Relaxed structures from a DFT study of Mo(C6H6)2 adsorbed on β-Si3N4(0001) with 6.0 F and 6.0 NH per nm²

They can include metastable forms and reference structures, such as a clean host or a free molecule. Learned potentials proposed many of the starting structures, and made any amorphous part.

A slab (C12F9H39MoN60Si45), relaxed in r2SCAN+rVV10 with the first 60 atoms held:
166
Lattice="13.1581 0 0 -6.5791 11.3953 0 0 0 29" pbc="T T F"
H 10.907 0.976 5
H 6.859 1.361 5
H 1.971 1.461 5
H 4.328 4.775 5
H 0.28 5.159 5
H 8.55 5.26 5
H -2.251 8.573 5
H 6.859 8.957 5
H 1.971 9.058 5
H 4.546 1.866 5.36
H -0.657 2.727 5.36
H 9.268 3.005 5.359
H -2.033 5.664 5.36
H 5.922 6.525 5.36
H 2.689 6.803 5.359
H 4.546 9.463 5.36
H -0.657 10.323 5.36
H -3.89 10.602 5.359
N 8.772 0 6.197
Si 10.487 0.212 6.197
Si 7.731 1.379 6.197
Si 1.52 2.207 6.197
N -0.203 2.392 6.197
N 4.609 2.426 6.197
N 8.752 2.779 6.197
N 2.193 3.798 6.197
Si 3.908 4.011 6.197
Si 1.152 5.177 6.197
Si 8.099 6.006 6.197
N -1.97 6.225 6.197
N 6.376 6.191 6.197
N 2.173 6.577 6.197
N -4.386 7.597 6.197
Si -2.672 7.809 6.197
Si 7.731 8.975 6.197
Si 1.52 9.804 6.197
N -0.203 9.989 6.197
N 4.609 10.023 6.197
N -4.406 10.375 6.197
N 4.386 0 7.649
N 10.985 1.02 7.649
N 1.97 1.372 7.649
N 6.782 1.406 7.649
Si 5.059 1.591 7.649
Si -1.152 2.42 7.649
Si 9.251 3.586 7.649
N -2.193 3.799 7.649
N 4.406 4.818 7.649
N 0.203 5.205 7.649
N 8.549 5.171 7.649
Si -1.52 5.389 7.649
Si 5.427 6.218 7.649
Si 2.672 7.384 7.649
N 4.386 7.597 7.649
N -2.173 8.617 7.649
N 1.97 8.969 7.649
N 6.782 9.003 7.649
Si 5.059 9.188 7.649
Si -1.152 10.017 7.649
Si -3.908 11.183 7.649
N 8.772 -0.001 9.104
Si 10.488 0.202 9.092
Si 7.738 1.385 9.092
Si 1.51 2.21 9.092
N -0.217 2.386 9.102
N 4.621 2.415 9.107
N 8.756 2.793 9.103
N 2.193 3.798 9.104
Si 3.909 4 9.093
Si 1.16 5.184 9.092
Si 8.088 6.01 9.092
N -1.957 6.216 9.103
N 6.36 6.185 9.105
N 2.176 6.593 9.104
N -4.385 7.598 9.103
Si -2.669 7.8 9.092
Si 7.74 8.983 9.091
Si 1.509 9.807 9.093
N -0.219 9.984 9.104
N 4.62 10.013 9.104
N -4.403 10.392 9.107
N 10.951 1.028 10.535
N 1.994 1.398 10.537
N 6.795 1.373 10.538
N 4.366 4.829 10.537
N 0.215 5.17 10.536
N 8.574 5.197 10.535
N -2.207 8.625 10.536
N 1.991 8.994 10.538
N 6.791 8.965 10.532
Si 5.079 1.59 10.575
Si -1.164 2.408 10.566
Si 9.247 3.604 10.566
Si -1.501 5.388 10.568
Si 5.415 6.204 10.571
Si 2.663 7.4 10.572
Si 5.075 9.185 10.569
Si -1.161 10.004 10.573
Si -3.915 11.198 10.577
N 4.386 0 10.677
N -2.192 3.801 10.664
N 4.385 7.597 10.674
N -0.146 2.362 11.94
N 4.618 2.502 11.95
N 8.699 2.747 11.941
N 6.436 6.146 11.945
N -1.968 6.295 11.942
N 2.107 6.542 11.947
N -0.14 9.958 11.948
N 4.615 10.097 11.944
Si 10.468 0.231 11.981
Si 7.736 1.356 11.979
Si 1.54 2.219 11.978
Si 3.887 4.027 11.983
Si 1.148 5.148 11.982
Si 8.123 6.013 11.98
Si -2.695 7.824 11.977
Si 7.725 8.944 11.975
Si 1.547 9.818 11.983
N -4.476 10.339 11.951
N 8.777 0.002 12.133
N 2.194 3.796 12.137
N 8.77 7.594 12.131
H 4.719 2.01 12.831
H -0.613 2.596 12.807
H 9.127 3.039 12.81
H -1.94 5.774 12.809
H 5.97 6.379 12.814
H 2.546 6.828 12.813
H 4.632 9.571 12.809
H -0.589 10.268 12.802
H -4.056 10.62 12.832
F 6.757 8.912 13.243
F 10.934 1.068 13.256
F 2.008 1.389 13.254
F 6.788 1.352 13.255
F 4.343 4.868 13.259
F 0.189 5.126 13.256
F 8.624 5.198 13.256
F -2.236 8.656 13.253
F 2.048 8.997 13.255
H 4.312 0.01 13.766
C 4.573 0.155 14.811
H -5.732 10.762 14.901
H 3.562 2.076 14.973
H -0.951 9.653 14.994
H -4.501 8.588 15.116
C 4.161 1.333 15.485
C -1.249 10.565 15.496
C -5.294 10.474 15.85
C -4.6 9.245 15.972
Mo -3.191 10.922 16.626
H 0.65 0.886 16.869
C 4.488 1.513 16.851
C -0.928 10.75 16.862
C -5.409 11.336 16.967
C -4.021 8.878 17.21
H -3.48 7.943 17.299
H 4.151 2.401 17.372
H -0.372 9.986 17.393
C 5.226 0.522 17.542
C -4.832 10.968 18.208
C -4.138 9.738 18.329
H 5.458 0.653 18.592
H 1.669 0.238 19.059
H -3.685 9.463 19.274

A slab (C12F9H39MoN60Si45), relaxed in r2SCAN+rVV10 with the first 60 atoms held:
166
Lattice="13.1581 0 0 -6.5791 11.3953 0 0 0 29" pbc="T T F"
H 10.907 0.976 5
H 6.859 1.361 5
H 1.971 1.461 5
H 4.328 4.775 5
H 0.28 5.159 5
H 8.55 5.26 5
H -2.251 8.573 5
H 6.859 8.957 5
H 1.971 9.058 5
H 4.546 1.866 5.36
H -0.657 2.727 5.36
H 9.268 3.005 5.359
H -2.033 5.664 5.36
H 5.922 6.525 5.36
H 2.689 6.803 5.359
H 4.546 9.463 5.36
H -0.657 10.323 5.36
H -3.89 10.602 5.359
N 8.772 0 6.197
Si 10.487 0.212 6.197
Si 7.731 1.379 6.197
Si 1.52 2.207 6.197
N -0.203 2.392 6.197
N 4.609 2.426 6.197
N 8.752 2.779 6.197
N 2.193 3.798 6.197
Si 3.908 4.011 6.197
Si 1.152 5.177 6.197
Si 8.099 6.006 6.197
N -1.97 6.225 6.197
N 6.376 6.191 6.197
N 2.173 6.577 6.197
N -4.386 7.597 6.197
Si -2.672 7.809 6.197
Si 7.731 8.975 6.197
Si 1.52 9.804 6.197
N -0.203 9.989 6.197
N 4.609 10.023 6.197
N -4.406 10.375 6.197
N 4.386 0 7.649
N 10.985 1.02 7.649
N 1.97 1.372 7.649
N 6.782 1.406 7.649
Si 5.059 1.591 7.649
Si -1.152 2.42 7.649
Si 9.251 3.586 7.649
N -2.193 3.799 7.649
N 4.406 4.818 7.649
N 0.203 5.205 7.649
N 8.549 5.171 7.649
Si -1.52 5.389 7.649
Si 5.427 6.218 7.649
Si 2.672 7.384 7.649
N 4.386 7.597 7.649
N -2.173 8.617 7.649
N 1.97 8.969 7.649
N 6.782 9.003 7.649
Si 5.059 9.188 7.649
Si -1.152 10.017 7.649
Si -3.908 11.183 7.649
N 8.772 0 9.103
Si 10.488 0.202 9.092
Si 7.738 1.385 9.092
Si 1.51 2.211 9.091
N -0.218 2.387 9.103
N 4.621 2.416 9.106
N 8.755 2.793 9.103
N 2.193 3.799 9.103
Si 3.909 4.001 9.093
Si 1.16 5.184 9.092
Si 8.089 6.01 9.092
N -1.957 6.215 9.104
N 6.36 6.185 9.104
N 2.176 6.593 9.105
N -4.386 7.597 9.103
Si -2.669 7.8 9.092
Si 7.739 8.983 9.091
Si 1.509 9.808 9.093
N -0.22 9.984 9.105
N 4.621 10.013 9.104
N -4.403 10.392 9.107
N 10.951 1.028 10.536
N 1.995 1.4 10.535
N 6.794 1.37 10.537
N 4.367 4.83 10.535
N 0.214 5.171 10.536
N 8.574 5.197 10.535
N -2.208 8.625 10.536
N 1.993 8.996 10.538
N 6.792 8.964 10.533
Si 5.077 1.589 10.573
Si -1.164 2.407 10.567
Si 9.245 3.602 10.568
Si -1.502 5.387 10.568
Si 5.416 6.205 10.57
Si 2.664 7.402 10.572
Si 5.077 9.186 10.571
Si -1.162 10.004 10.574
Si -3.917 11.198 10.578
N 4.385 0 10.678
N -2.193 3.8 10.668
N 4.385 7.598 10.674
N -0.143 2.361 11.941
N 4.619 2.504 11.946
N 8.693 2.745 11.943
N 6.437 6.147 11.945
N -1.967 6.296 11.944
N 2.106 6.546 11.947
N 4.617 10.099 11.947
Si 10.467 0.231 11.983
Si 7.732 1.353 11.981
Si 1.543 2.224 11.975
Si 3.888 4.029 11.981
Si 1.148 5.151 11.981
Si 8.124 6.013 11.98
Si -2.694 7.823 11.977
Si 7.725 8.942 11.977
Si 1.546 9.817 11.984
N -0.141 9.955 11.95
N -4.482 10.343 11.954
N 8.776 0.001 12.133
N 2.195 3.802 12.131
N 8.772 7.594 12.13
H 4.716 2.008 12.825
H -0.61 2.599 12.807
H 9.126 3.033 12.811
H -1.944 5.772 12.809
H 5.972 6.388 12.811
H 2.541 6.835 12.814
H 4.631 9.572 12.811
H -0.595 10.238 12.812
H -4.067 10.633 12.834
F 2.024 1.404 13.249
F 6.758 8.899 13.245
F 10.932 1.073 13.255
F 6.777 1.339 13.254
F 4.345 4.866 13.259
F 0.191 5.125 13.256
F 8.624 5.197 13.255
F -2.235 8.661 13.251
F 2.051 8.996 13.254
H 4.236 0.036 13.875
H -5.885 10.965 14.552
C 4.405 0.195 14.936
H 3.816 2.295 14.899
H -1.575 9.536 15.318
C 4.185 1.475 15.506
C -5.658 10.962 15.61
H 8.005 8.851 15.678
C -1.728 10.517 15.749
H 0.517 1.685 15.851
C -5.245 9.767 16.25
C 0.813 0.768 16.349
Mo -3.653 11.364 16.64
C 4.404 1.678 16.89
C -1.519 10.722 17.134
H 4.22 2.652 17.328
C -4.954 9.773 17.636
C 4.835 0.603 17.706
C 1.106 0.776 17.736
H -1.201 9.896 17.759
H -4.636 8.862 18.128
H 1.031 1.696 18.302
C -5.072 10.973 18.379
H 4.984 0.755 18.768
H -4.838 10.98 19.437
